1. amorphous mixed oxide of indium, gallium and zinc in the atomic proportions 3:1:1, O atom (of those within 4 Å) whose 1s level changes most at an O vacancy (charge 0): r2SCAN with half a core hole (remark: such values missed their lab check; a learned potential made the glass; some sites may ionize in a larger cell; some sites aren't minima in HSE06; some sites include a lasting rearrangement of the glass) O K-edge XANES onset energy shift with respect to the same atom in the defect-free host, 31-site average -0.45 eV, O K-edge absorption onset shift relative to the same atom without the defect, minimum over 31 sites -1.19 eV, change in onset energy of an atom's O K-edge absorption on introducing the defect, highest of 31 sites 0.12 eV, SD (1σ) of the shift in O K-edge XANES onset energy over 31 sites 0.31 eV, E_onset(defect) − E_onset(defect-free) for the O K edge of the same atom, averaged over the 3 sites bound to 2 In and 1 Ga -0.61 eV, ΔE_onset(O K-edge), defect minus pristine at the same atom, mean of 3 sites bonded to 2 In, 1 Ga and 1 Zn -0.49 eV